Computed values

Calculations on CrAu4Zn3 (space group R-3m) with DFT-r2SCAN (remark: metallic, and in good metals electrons carry most of the heat) yield a bulk over shear modulus of 5.65, a longitudinal sound speed of 3.44 km/s, a transverse sound speed of 1.30 km/s, a mean sound speed of 1.48 km/s, a Debye temperature of 175 K and a minimum lattice thermal conductivity of 0.53 W/(m K).
Calculations on AmTi2O6 (space group C2/m) with DFT-r2SCAN yield a sizes of spin moments (with spin-orbit coupling, Am) of 4.41 μB.
Calculations on Rb6V3Br14 (space group P3) with r²SCAN+U+rVV10 yield a calculated band gap of 0.26 eV.
With DFT-r2SCAN, we obtain for CaV2B6 (space group Immm) a mean Bader basin volume (Ca) of 12.2 Å³, a mean Bader basin volume (V) of 8.6 Å³ and a mean Bader basin volume (B) of 9.6 Å³.
Calculations on KPaTeO6 (space group P-31c) with DFT-r2SCAN yield an electron mass (in the ab plane) of 43 m_e and an electron mass (along c) of 26 m_e.
With r²SCAN+rVV10, we obtain for Rb2YBiSe4 (space group P2/m) a mean electron effective mass of 0.37 m_e.
Calculations on HfTiAg2Ge4 (space group P4mm) with DFT-r2SCAN yield a nearest neighbours (Ag–Ag) of 2.69 Å, a nearest neighbours (Ge–Ge) of 2.69 Å, a nearest neighbours (Ag–Ge) of 2.74 Å, a nearest neighbours (Ti–Ge) of 2.76 Å and a nearest neighbours (Hf–Ge) of 2.78 Å.
Calculations on Hf2FePt9 (space group P4/mmm) with DFT-r2SCAN yield a net magnetic moment of 0.00 μB/atom.